{"formula": "post-reaction complex for the gas-phase ligand metathesis AlF3 + TiCl4 → AlClF2 + TiCl3F", "case": "2S+1 = 1", "xc": "ωB97X-D3(BJ)", "Ti-F distance (bond that the reaction forms) [Å]": 1.98, "Ti-F Mayer bond order (bond that the reaction forms)": 0.41}
{"formula": "fluorinated monoclinic ZrO2(-111), with 18.0 F per nm²", "case": "ligand transfer F* + GaCl3 → Cl* + GaFCl2, which hands Cl to a top Zr atom (originally bonded to 5 F and 3 O), 1.33 nm² cell", "xc": "rev-vdW-DF2//r2SCAN+rVV10", "remark": "r2SCAN+rVV10 missed its lab check on barriers; a higher saddle may lie on the way; a lower path may exist; other bonds change too; the barrier may be largely the molecule's release from another site; the starting site has a lower form; the surface is metastable, as it has a lower form", "activation barrier (from the adsorbed state) [eV]": 0.73, "transition-state energy (relative to the separated reactants) [eV]": 0.04, "reverse barrier (from the adsorbed products) [eV]": 0.27, "overall barrier (largest rise from any state to a later one, desorption included) [eV]": 1.43}
{"formula": "clean TiN(100) surface", "case": "MoCl5 adsorbed on a full inhibitor layer of acetylacetone (enol) (bound by Hacac → C5H7O2* + ½ H2; 3.4 per nm²), less one molecule per cell,, simulation cell cross-section 1.78 nm²", "xc": "rev-vdW-DF2//r2SCAN+rVV10", "remark": "not checked against measurements", "molecular adsorption energy (negative if bound) [eV]": -2.55}
{"formula": "the reaction Ir(cyclo[CCHCHCHCH])(CO)2* → Ir(CO)2* + cyclo[CCHCHCHCH]* on Si-terminated IrSi(011) (axes b < a < c)", "xc": "harmonic transition-state theory on rev-vdW-DF2", "remark": "this method missed its lab check on barriers", "log10 of the forward rate constant in s⁻¹ (200 °C)": 5.3, "log10 of the forward rate constant in s⁻¹ (300 °C)": 6.8, "log10 of the forward rate constant in s⁻¹ (400 °C)": 7.9, "log10 of the backward rate constant in s⁻¹ (300 °C, per site at unit coverages)": 4.2}
{"formula": "InF3 surface with (01-12) orientation", "case": "reaction In* + 3 F* + SiI4(g) → In vacancy + InF2I(g) + SiFI3(g) at a top In atom (originally bonded to 6 F), 1.17 nm^2 surface supercell", "xc": "RPBE//r2SCAN+rVV10", "remark": "r2SCAN+rVV10 missed its lab check on which materials etch", "overall reaction energy per atom removed [eV]": 1.86}
{"formula": "MgCp2 adsorbed on α-cristobalite SiO2(101) with 4.9 single silanols per nm²", "case": "coverage 0.61 per nm², intact", "xc": "RPBE-D3//r2SCAN+rVV10", "remark": "the same calculation in r2SCAN+rVV10 missed its lab check; partly dissociated, with a bond stretched by over 18%", "adsorption energy (negative if bound) [eV]": -0.77}
{"formula": "AlPd (210) surface", "sg": "#198", "case": "outer planes as cut: Al/Pd/AlPd/AlPd at depths of 0.0/0.1/0.3/1.8 Å", "xc": "optB88-vdW//rev-vdW-DF2", "remark": "not checked against measurements", "work function [eV]": 4.46}
{"formula": "gas-phase reaction AlMeCl2(NH2Me) → AlMeCl2 + MeNH2", "xc": "a collision-limit estimate on PBE0-D3(BJ)", "remark": "not checked against measurements", "log10 of an upper bound on the high-pressure rate constant in s⁻¹ (200 °C)": 1.6, "log10 of an upper bound on the high-pressure rate constant in s⁻¹ (300 °C)": 4.5, "log10 of an upper bound on the high-pressure rate constant in s⁻¹ (400 °C)": 6.5}
{"formula": "diamond-cubic Ge", "sg": "Fd-3m", "case": "Zr on Ge's site, neutral, Zr relaxed off the site, 1e20 defects/cm³", "xc": "r2SCAN + T-matrix and Boltzmann transport", "remark": "this method missed its lab check", "mean phonon-defect scattering rate from the mass change alone (0.5 THz) [ns⁻¹]": 0.00073, "mean phonon-defect scattering rate from the mass change alone (1 THz) [ns⁻¹]": 0.014, "mean phonon-defect scattering rate from the mass change alone (1.5 THz) [ns⁻¹]": 0.11, "mean phonon-defect scattering rate from the mass change alone (2 THz) [ns⁻¹]": 0.97, "mean phonon-defect scattering rate from the mass change alone (3 THz) [ns⁻¹]": 1.8, "mean phonon-defect scattering rate from the mass change alone (4 THz) [ns⁻¹]": 0.69}
{"formula": "the gas-phase silylation Rh(CH2CHCH2)3 + SiH4 → Rh(CH2CHCH2)2(SiH3) + CH3CHCH2", "xc": "r2SCAN-D4//ωB97X-D3(BJ)", "remark": "not checked against measurements; part of the path wasn't followed, so the barrier may be higher", "activation enthalpy at 298 K (from separated reactants, singlet path) [kJ/mol]": 50.8}
{"formula": "Ir(111) under a methylated silica monolayer that faces it with 4 metal-bound oxygens per Si8O12 cell", "case": "mimicking a low-k dielectric surface", "xc": "RPBE+D4", "remark": "not checked against measurements; an idealized interface; its dispersion energy is unsure", "energy gained as the hydroxylated monolayer bonds to the metal and releases H2 (positive if favorable) [J/m²]": 0.067}
{"formula": "one Re atom on suspended single-layer 1T-SnS2 with a closest-spaced pair of V_S, one per face", "xc": "HSE06+rVV10 on r2SCAN+rVV10 geometries", "remark": "the same calculation in r2SCAN+rVV10 missed its lab check; the top is a crossing of two electronic states; a second code binds it more weakly", "energy relative to the free atom (at the transition state for passing through) [eV]": -3.90}
{"formula": "nitrogen substituting for oxygen in amorphous indium gallium zinc oxide (In:Ga:Zn = 10:1:1)", "case": "O site, host d(O–In) = 2.09, 2.15, 2.26, 2.42 Å, EF = E_CBM, μ = ½E(N2) and ½E(O2)", "xc": "DFT-HSE06", "remark": "a learned potential made the glass; not checked against measurements, and a related check on crystals missed; a single hole may be bound too weakly; one site in one model", "formation energy (charge 0) [eV]": 4.65}
{"formula": "bare Cu(111)", "case": "F atom (bonded to C; one of 3 alike) of intact adsorbed CF3COOH, coverage 1.14 per nm²", "xc": "PBEsol ΔSCF on r2SCAN+rVV10 geometries", "remark": "its lab check passed, but had no case like this; the hole is probably overscreened in this small cell; a charge-transfer final state, so the main line may lie higher", "core-level F 1s binding energy (from the Fermi level, calibrated to one measured line) [eV]": 688.23}
{"formula": "free pair of neutral neon and zinc atoms", "case": "lowest-energy state found, classical scattering from the repulsive branch, Ne incident on Zn at rest, as a function of laboratory energy", "xc": "scalar-relativistic r2SCAN", "remark": "not checked against measurements", "nuclear stopping cross section (at 131 eV) [eV Å²]": 126, "nuclear stopping cross section (at 393 eV) [eV Å²]": 218, "nuclear stopping cross section (at 1309 eV) [eV Å²]": 340, "nuclear stopping cross section (at 3926 eV) [eV Å²]": 468}
{"formula": "AlN(10-10), with one F on each top Al and one H on each top N, after replacing 2.2 N per nm² by 3 F each", "case": "removal of one surface atom as AlF3(g), 0.93 nm^2 surface supercell", "xc": "rev-vdW-DF2//r2SCAN+rVV10", "remark": "not checked against measurements; a rebuilt layer, which a real surface needn't reach; an upper bound", "removal energy (at the easiest site found, with any ligands taken from the surface) [eV]": 2.11}
{"formula": "oxygen vacancy in low-density amorphous InGaZnO4 (4.75 g/cm³)", "case": "realization no. 5 of the 168-atom cell", "xc": "HISS + transition-state theory with r2SCAN prefactors", "remark": "a learned potential made the glass; not checked against measurements; the highest saddle's energy is only estimated; corrected for the glass's own relaxation", "log10 of the defect's diffusivity in cm²/s (charge +2, at 100 °C)": -22.5, "log10 of the defect's diffusivity in cm²/s (charge +2, at 200 °C)": -18.0, "log10 of the defect's diffusivity in cm²/s (charge +2, at 300 °C)": -15.1, "log10 of the defect's diffusivity in cm²/s (charge +2, at 400 °C)": -13.1}
{"formula": "gas-phase dissociation Si(OMe)2(OiPr) → Si(OMe)(OiPr) + OCH3", "xc": "B2GP-PLYP-D3(BJ)//ωB97X-D3(BJ)", "remark": "not checked against measurements", "bond dissociation energy at 0 K [eV]": 2.85}
{"formula": "gas-phase reaction GeH3Br → GeH2Br + H", "xc": "ωB97M(2)//PBE0-D3(BJ)", "bond dissociation enthalpy at 298 K [kJ/mol]": 347.5}
{"formula": "rutile TiO2 with 2 Y for Ti and 1 O vacancy in 8 formula units", "case": "lowest arrangement found, (110) film clamped to the lattice of SnO2, space group Imm2, the ideal rutile cell's axes a ≤ b", "xc": "r2SCAN+rVV10", "remark": "not checked against measurements; for one orientation of the dopants; undoped rutile TiO2 comes out much too soft; includes local shifts around the defects", "mean polar displacement of Ti along a [Å]": 0.082, "mean polar displacement of Ti along b [Å]": 0.082, "mean polar displacement of Ti along c [Å]": 0.000, "ionic polarization from formal charges [μC/cm²]": 11.4}
{"formula": "gas-phase dissociation SiCl2(SMe)⁺ → SiCl(SMe) + Cl⁺", "xc": "ωB97M-V//ωB97X-D3(BJ)", "remark": "not checked against measurements", "dissociation energy at 0 K [eV]": 8.70}
{"formula": "bare RuAl(110)", "case": "Al atom (bonded to H and N, and to 2 Ru of the surface) of intact adsorbed AlH3(NMe3), coverage 1.00 per nm²", "xc": "PBEsol ΔSCF on r2SCAN+rVV10 geometries", "remark": "not checked against measurements; partly dissociated, with a bond stretched by over 18%", "core-level Al 2p3/2 binding-energy shift (relative to Al bonded to 3 H and N in gaseous AlH3(NMe3), after adding the adsorbate-free surface's work function) [eV]": -0.91}
{"formula": "4H-SiC", "sg": "P63mc", "case": "vacancy of Si, 4H polytype, charge -2, spin 1, on the quasi-cubic site of Si, about Cs symmetry", "xc": "DD-PBE0 on HSE06 geometries", "remark": "not fully relaxed", "net spin on all the C atoms [electrons]": 1.90, "net spin on all the Si atoms [electrons]": 0.10}
{"formula": "gas-phase formation of MoO(SiH3)Cl2 and SiH3Cl from MoOCl3 and Si2H6 by silylation", "xc": "ωB97M-V//ωB97X-D3(BJ)", "remark": "not checked against measurements", "activation enthalpy at 298 K (from separated reactants, doublet path) [kJ/mol]": 81.3}